Calculated properties

r2SCAN+rVV10 predicts that fluorinated α-Al2O3(0001), with 10.2 F per nm² (in a rebuilt form of the surface, 1.37 nm² cell) (remark: the starting site has a lower form; the surface has many rebuilt forms, and lower ones may exist) has a highest occupied level of the slab (relative to vacuum) of -9.35 eV and a lowest unoccupied level of the slab (relative to vacuum) of -3.22 eV.
HSE06 ΔSCF on r2SCAN+rVV10 geometries predicts that an O atom (in ClMoO2; bonded to Mo) of the adsorbed product of the step O-H* + MoO2Cl2 → O-MoO2Cl* + HCl on OH-terminated m-ZrO2(001) (7.5 bridging OH nm⁻²) (adsorption density 0.93 nm⁻²) (remark: not checked against measurements; the product may have lower forms) has a core-level O 1s binding-energy shift (relative to O bonded to Mo in gaseous MoO2Cl2) of -2.72 eV.